DFT results

According to r2SCAN meta-GGA, Te-substituted GaN (P63mc, N-site dopant fraction 6.25%, dopant concentration 2.7×10²¹ cm⁻³) (without spin-orbit coupling, periodic arrangement of neutral dopant atoms, undoped bulk r2SCAN cell dimensions) (remark: not checked against measurements; its carriers are neither clearly free nor bound; the conduction band edge is ill-defined) has a dopant-induced shift of the lowest CBM sublevel of -0.667 eV, a spectral weight of the lowest level formed by splitting of the conduction band edge E_c of 55 %, a doping-induced shift of the second-lowest level of the split conduction band edge of 0.984 eV and a spectral weight of the second-lowest CBM-derived level of 31 %. According to LAK on r2SCAN geometries, 4H-SiC (P63mc) with Al on 2.78% of the C sites (1.3×10²¹ cm⁻³) (periodic array of neutral dopants, site beside 4 Si (quasi-cubic), at the undoped r2SCAN lattice, site symmetry 3m, no spin-orbit coupling) (remark: not checked against measurements; another form is close in energy, and other methods may prefer it) has an energy shift of the lowest minority-spin split CBM level relative to the undoped host of 0.030 eV, a spectral weight of the lowest minority-spin CBM-derived level of 57 %, a doping-induced energy shift of the second-lowest CBM sublevel, minority spin of 0.140 eV and a spectral weight of the second-lowest CBM-derived level (minority spin) of 37 %. At the TASK on r2SCAN geometries level, indium-doped 3C-SiC (F-43m) with [In_C] = 7.6×10²⁰ cm⁻³ (1.56% of that sublattice) (without spin-orbit coupling, periodic arrangement of neutral dopant atoms, undoped bulk r2SCAN cell dimensions) (remark: not checked against measurements) shows an energy shift of the lowest minority-spin split CBM level relative to the undoped host of -0.176 eV, a spectral weight of the lowest minority-spin CBM-derived level of 31 %, a doping-induced energy shift of the second-lowest CBM sublevel, minority spin of 0.090 eV and a spectral weight of the second-lowest CBM-derived level (minority spin) of 65 %. At the TASK on r2SCAN geometries level, zinc-blende SiC (3C, F-43m) with 6.25% In substitution on the C sublattice (3.0×10²¹ dopants/cm³) (without spin-orbit coupling, periodic arrangement of neutral dopant atoms, undoped bulk r2SCAN cell dimensions) (remark: not checked against measurements; the conduction band edge is ill-defined) shows a dopant-induced shift of the lowest CBM sublevel of -0.764 eV, a spectral weight of the lowest level formed by splitting of the conduction band edge E_c of 27 %, a doping-induced shift of the second-lowest level of the split conduction band edge of 0.375 eV and a spectral weight of the second-lowest CBM-derived level of 63 %. According to TASK on r2SCAN geometries, F-43m InP containing 3.1×10²⁰ cm⁻³ of Si_In defects (1.56% of In sites) (non-SOC calculation, ordered array of charge-neutral dopants, undoped r2SCAN+rVV10 cell parameters) (remark: not checked against measurements) has a dopant-induced shift of the lowest CBM sublevel of -0.097 eV, a spectral weight of the lowest level formed by splitting of the conduction band edge E_c of 90 %, a doping-induced shift of the second-lowest level of the split conduction band edge of 0.383 eV and a spectral weight of the second-lowest CBM-derived level of 8 %. According to LAK on r2SCAN geometries, Al-doped 4H-SiC (P6₃mc, 3.0×10²¹ cm⁻³, 6.25% of Si sites substituted) (periodically repeated neutral dopants, h site coordinated by 4 C, r2SCAN lattice constants of the pristine host, site symmetry 3m, no SOC) (remark: not checked against measurements; another form is close in energy, and other methods may prefer it) has a dopant-induced shift of the lowest CBM sublevel of 0.081 eV, a spectral weight of the lowest level formed by splitting of the conduction band edge E_c of 79 %, a doping-induced shift of the second-lowest level of the split conduction band edge of 0.312 eV and a spectral weight of the second-lowest CBM-derived level of 15 %. At the r2SCAN meta-GGA level, zinc-blende SiC (3C, F-43m) with 3.12% Al substitution on the C sublattice (1.5×10²¹ dopants/cm³) (without spin-orbit coupling, periodic arrangement of neutral dopant atoms, undoped bulk r2SCAN cell dimensions) (remark: not checked against measurements) shows an energy shift of the lowest minority-spin split CBM level relative to the undoped host of -0.075 eV, a spectral weight of the lowest minority-spin CBM-derived level of 29 %, a doping-induced energy shift of the second-lowest CBM sublevel, minority spin of 0.100 eV and a spectral weight of the second-lowest CBM-derived level (minority spin) of 66 %. According to r2SCAN meta-GGA, hexagonal SiC (4H, P6₃mc) containing 7.6×10²⁰ P atoms/cm³ in place of 1.56% of the Si atoms (periodically repeated neutral dopants, k site coordinated by 4 C, r2SCAN lattice constants of the pristine host, site symmetry 3m, no SOC) (remark: not checked against measurements; another form is close in energy, and other methods may prefer it) has a dopant-induced shift of the lowest CBM sublevel of -0.071 eV, a spectral weight of the lowest level formed by splitting of the conduction band edge E_c of 33 %, a doping-induced shift of the second-lowest level of the split conduction band edge of -0.030 eV and a spectral weight of the second-lowest CBM-derived level of 63 %. According to LAK on r2SCAN geometries, 3C-SiC (F-43m) with N on 1.56% of the C sites (7.6×10²⁰ cm⁻³) (periodic array of neutral dopants, at the undoped r2SCAN lattice, no spin-orbit coupling) (remark: not checked against measurements) has a dopant-induced shift of the lowest CBM sublevel of -0.145 eV, a spectral weight of the lowest level formed by splitting of the conduction band edge E_c of 33 %, a doping-induced shift of the second-lowest level of the split conduction band edge of -0.017 eV and a spectral weight of the second-lowest CBM-derived level of 67 %. According to TASK on r2SCAN geometries, SiGe (F-43m) with Bi on 6.25% of the Ge sites (1.5×10²¹ cm⁻³) (ordered alloy, periodic array of neutral dopants, at the undoped r2SCAN lattice, no spin-orbit coupling) (remark: not checked against measurements) has a dopant-induced shift of the lowest CBM sublevel of -0.225 eV, a spectral weight of the lowest level formed by splitting of the conduction band edge E_c of 79 %, a doping-induced shift of the second-lowest level of the split conduction band edge of 0.345 eV and a spectral weight of the second-lowest CBM-derived level of 18 %. According to LAK on r2SCAN geometries, Ge (Fd-3m) with Al on 0.463% of the Ge sites (2.0×10²⁰ cm⁻³) (periodic array of neutral dopants, at the undoped r2SCAN lattice, no spin-orbit coupling, conduction band edge taken at L) (remark: not checked against measurements) has a dopant-induced shift of the lowest CBM sublevel of 0.011 eV, a spectral weight of the lowest level formed by splitting of the conduction band edge E_c of 75 %, a doping-induced shift of the second-lowest level of the split conduction band edge of 0.052 eV and a spectral weight of the second-lowest CBM-derived level of 24 %. According to r2SCAN meta-GGA, Ge-doped 4H-SiC (P6₃mc, 3.0×10²¹ cm⁻³, 6.25% of Si sites substituted) (periodically repeated neutral dopants, h site coordinated by 4 C, r2SCAN lattice constants of the pristine host, site symmetry 3m, no SOC) (remark: not checked against measurements; another form is close in energy, and other methods may prefer it) has a dopant-induced shift of the lowest CBM sublevel of -0.003 eV, a spectral weight of the lowest level formed by splitting of the conduction band edge E_c of 27 %, a doping-induced shift of the second-lowest level of the split conduction band edge of 0.060 eV, a spectral weight of the second-lowest CBM-derived level of 58 %, a dopant-induced energy shift of the third-lowest level arising from conduction-band-edge splitting of 0.229 eV and a spectral weight of the third-lowest level into which the conduction band edge splits of 13 %. At the LAK on r2SCAN geometries level, diamond-structure Si (Fd-3m) in which Te replaces 1.56% of the atoms (N_Te = 7.7×10²⁰ cm⁻³) (without spin-orbit coupling, periodic arrangement of neutral dopant atoms, undoped bulk r2SCAN cell dimensions) (remark: not checked against measurements) shows a dopant-induced shift of the lowest CBM sublevel of -0.197 eV, a spectral weight of the lowest level formed by splitting of the conduction band edge E_c of 76 %, a doping-induced shift of the second-lowest level of the split conduction band edge of -0.026 eV, a spectral weight of the second-lowest CBM-derived level of 9 %, a dopant-induced energy shift of the third-lowest level arising from conduction-band-edge splitting of 0.310 eV and a spectral weight of the third-lowest level into which the conduction band edge splits of 12 %. At the TASK on r2SCAN geometries level, F-43m GaAs containing 8.1×10²⁰ cm⁻³ of Si_Ga defects (3.7% of Ga sites) (without spin-orbit coupling, periodic arrangement of neutral dopant atoms, undoped bulk r2SCAN cell dimensions) (remark: not checked against measurements) shows a dopant-induced shift of the lowest CBM sublevel of -0.164 eV, a spectral weight of the lowest level formed by splitting of the conduction band edge E_c of 81 %, a doping-induced shift of the second-lowest level of the split conduction band edge of 0.273 eV and a spectral weight of the second-lowest CBM-derived level of 18 %. According to TASK on r2SCAN geometries, F-43m SiGe containing 2.2×10²⁰ cm⁻³ of C_Ge defects (0.926% of Ge sites) (ordered alloy, periodic dopants in charge state q = 0, undoped lattice parameters from r2SCAN, w/o SOC) (remark: not checked against measurements) has a dopant-induced shift of the lowest CBM sublevel of -0.036 eV, a spectral weight of the lowest level formed by splitting of the conduction band edge E_c of 48 %, a doping-induced shift of the second-lowest level of the split conduction band edge of 0.011 eV and a spectral weight of the second-lowest CBM-derived level of 49 %. According to HSE06 on r2SCAN geometries, B-doped 4H-SiC (P6₃mc, 3.0×10²¹ cm⁻³, 6.25% of Si sites substituted) (periodically repeated neutral dopants, h site coordinated by 4 C, r2SCAN lattice constants of the pristine host, site symmetry 3m, no SOC) (remark: not checked against measurements; another form is close in energy, and other methods may prefer it) has a dopant-induced shift of the lowest CBM sublevel of 0.147 eV, a spectral weight of the lowest level formed by splitting of the conduction band edge E_c of 69 %, a doping-induced shift of the second-lowest level of the split conduction band edge of 0.455 eV, a spectral weight of the second-lowest CBM-derived level of 23 %, a dopant-induced energy shift of the third-lowest level arising from conduction-band-edge splitting of 0.496 eV and a spectral weight of the third-lowest level into which the conduction band edge splits of 7 %. According to r2SCAN meta-GGA, diamond-structure Ge (Fd-3m) in which Bi replaces 0.463% of the atoms (N_Bi = 2.0×10²⁰ cm⁻³) (non-SOC calculation, ordered array of neutral impurities, host at its undoped r2SCAN lattice constants, conduction band edge defined at L) (remark: not checked against measurements) has a dopant-induced shift of the lowest CBM sublevel of -0.082 eV, a spectral weight of the lowest level formed by splitting of the conduction band edge E_c of 23 %, a doping-induced shift of the second-lowest level of the split conduction band edge of -0.014 eV and a spectral weight of the second-lowest CBM-derived level of 75 %. According to r2SCAN meta-GGA, InGaZnO4 (R3m) with Sn on 25% of the Zn sites (3.1×10²¹ cm⁻³) (crystal with Ga and Zn in separate layers, periodic array of neutral dopants, at the undoped r2SCAN lattice, no spin-orbit coupling) (remark: not checked against measurements; the conduction band edge is ill-defined) has a dopant-induced shift of the lowest CBM sublevel of -0.715 eV, a spectral weight of the lowest level formed by splitting of the conduction band edge E_c of 82 %, a doping-induced shift of the second-lowest level of the split conduction band edge of 1.728 eV and a spectral weight of the second-lowest CBM-derived level of 17 %. According to TASK on r2SCAN geometries, F-43m SiGe containing 7.3×10²⁰ cm⁻³ of C_Ge defects (3.12% of Ge sites) (ordered alloy, periodic dopants in charge state q = 0, undoped lattice parameters from r2SCAN, w/o SOC) (remark: not checked against measurements) has a dopant-induced shift of the lowest CBM sublevel of -0.063 eV, a spectral weight of the lowest level formed by splitting of the conduction band edge E_c of 81 %, a doping-induced shift of the second-lowest level of the split conduction band edge of 0.101 eV and a spectral weight of the second-lowest CBM-derived level of 12 %. According to r2SCAN meta-GGA, B-doped 4H-SiC (P6₃mc, 1.3×10²¹ cm⁻³, 2.78% of C sites substituted) (periodically repeated neutral dopants, k site coordinated by 4 Si, r2SCAN lattice constants of the pristine host, site symmetry 3m, no SOC) (remark: not checked against measurements; another form is close in energy, and other methods may prefer it; its carriers are neither clearly free nor bound) has an energy shift of the lowest minority-spin split CBM level relative to the undoped host of 0.067 eV, a spectral weight of the lowest minority-spin CBM-derived level of 85 %, a doping-induced energy shift of the second-lowest CBM sublevel, minority spin of 0.225 eV and a spectral weight of the second-lowest CBM-derived level (minority spin) of 14 %. At the HSE06 on r2SCAN geometries level, O-substituted GaN (P63mc, N-site dopant fraction 6.25%, dopant concentration 2.7×10²¹ cm⁻³) (without spin-orbit coupling, periodic arrangement of neutral dopant atoms, undoped bulk r2SCAN cell dimensions) (remark: not checked against measurements) shows a dopant-induced shift of the lowest CBM sublevel of -0.661 eV, a spectral weight of the lowest level formed by splitting of the conduction band edge E_c of 88 %, a doping-induced shift of the second-lowest level of the split conduction band edge of 1.321 eV and a spectral weight of the second-lowest CBM-derived level of 11 %. At the LAK on r2SCAN geometries level, N-doped 4H-SiC (P6₃mc, 3.0×10²¹ cm⁻³, 6.25% of C sites substituted) (periodically repeated neutral dopants, k site coordinated by 4 Si, r2SCAN lattice constants of the pristine host, site symmetry 3m, no SOC) (remark: not checked against measurements; another form is close in energy, and other methods may prefer it; the conduction band edge is ill-defined) shows a dopant-induced shift of the lowest CBM sublevel of -0.942 eV, a spectral weight of the lowest level formed by splitting of the conduction band edge E_c of 25 %, a doping-induced shift of the second-lowest level of the split conduction band edge of -0.040 eV, a spectral weight of the second-lowest CBM-derived level of 63 %, a dopant-induced energy shift of the third-lowest level arising from conduction-band-edge splitting of 0.122 eV and a spectral weight of the third-lowest level into which the conduction band edge splits of 9 %. According to LAK on r2SCAN geometries, diamond-structure Si (Fd-3m) in which Te replaces 0.463% of the atoms (N_Te = 2.3×10²⁰ cm⁻³) (without spin-orbit coupling, periodic arrangement of neutral dopant atoms, undoped bulk r2SCAN cell dimensions) (remark: not checked against measurements; its carriers are neither clearly free nor bound; the conduction band edge is ill-defined) has an energy shift upon doping of the lowest majority-spin level of the split conduction band minimum of -0.153 eV, a spectral weight of the lowest CBM-derived majority-spin level of 33 %, a dopant-induced energy shift of the second-lowest level arising from conduction-band-edge splitting in the majority-spin channel of -0.052 eV, a spectral weight of the second-lowest level into which the conduction band edge splits (majority spin) of 48 %, a shift on doping of the third-lowest level into which the conduction band edge splits (majority spin) of 0.200 eV and a spectral weight of the third-lowest level into which the conduction band edge splits (majority spin) of 17 %. At the TASK on r2SCAN geometries level, 4H-SiC (P63mc) with B on 2.08% of the C sites (1.0×10²¹ cm⁻³) (periodic array of neutral dopants, site beside 4 Si (quasi-cubic), at the undoped r2SCAN lattice, site symmetry 3m, no spin-orbit coupling) (remark: not checked against measurements; another form is close in energy, and other methods may prefer it) shows an energy shift of the lowest minority-spin split CBM level relative to the undoped host of 0.029 eV, a spectral weight of the lowest minority-spin CBM-derived level of 65 %, a doping-induced energy shift of the second-lowest CBM sublevel, minority spin of 0.131 eV and a spectral weight of the second-lowest CBM-derived level (minority spin) of 29 %. At the LAK on r2SCAN geometries level, germanium-doped 3C-SiC (F-43m) with [Ge_C] = 7.6×10²⁰ cm⁻³ (1.56% of that sublattice) (without spin-orbit coupling, periodic arrangement of neutral dopant atoms, undoped bulk r2SCAN cell dimensions) (remark: not checked against measurements) shows a dopant-induced shift of the lowest CBM sublevel of -0.131 eV, a spectral weight of the lowest level formed by splitting of the conduction band edge E_c of 33 %, a doping-induced shift of the second-lowest level of the split conduction band edge of 0.029 eV and a spectral weight of the second-lowest CBM-derived level of 66 %. According to TASK on r2SCAN geometries, the monoclinic β polymorph of Ga₂O₃ (C2/m) with Ga-site Sb doping (site fraction 4.17%, dopant density 1.6×10²¹/cm³) (charge-neutral periodic doping, site bonded to 6 oxygen atoms, cell fixed to the undoped r2SCAN lattice, dopant site symmetry m, no spin-orbit interaction) (remark: not checked against measurements; another form is close in energy, and other methods may prefer it; the conduction band edge is ill-defined) has a dopant-induced shift of the lowest CBM sublevel of -1.673 eV, a spectral weight of the lowest level formed by splitting of the conduction band edge E_c of 32 %, a doping-induced shift of the second-lowest level of the split conduction band edge of 0.469 eV and a spectral weight of the second-lowest CBM-derived level of 66 %. According to r2SCAN meta-GGA, In-doped 4H-SiC (P6₃mc, 1.3×10²¹ cm⁻³, 2.78% of C sites substituted) (periodically repeated neutral dopants, h site coordinated by 4 Si, r2SCAN lattice constants of the pristine host, site symmetry 3m, no SOC) (remark: not checked against measurements; another form is close in energy, and other methods may prefer it) has an energy shift of the lowest minority-spin split CBM level relative to the undoped host of -0.003 eV, a spectral weight of the lowest minority-spin CBM-derived level of 77 %, a doping-induced energy shift of the second-lowest CBM sublevel, minority spin of 0.172 eV and a spectral weight of the second-lowest CBM-derived level (minority spin) of 10 %. At the TASK on r2SCAN geometries level, Ta-substituted ZnO (P63mc, Zn-site dopant fraction 2.78%, dopant concentration 1.2×10²¹ cm⁻³) (ordered doping, neutral 3m-symmetry centers, lattice parameters constrained to undoped r2SCAN values, excluding spin-orbit coupling) (remark: not checked against measurements; its carriers are neither clearly free nor bound; the conduction band edge is ill-defined) shows a dopant-induced shift of the lowest CBM sublevel of -0.976 eV, a spectral weight of the lowest level formed by splitting of the conduction band edge E_c of 38 %, a doping-induced shift of the second-lowest level of the split conduction band edge of 0.688 eV and a spectral weight of the second-lowest CBM-derived level of 55 %.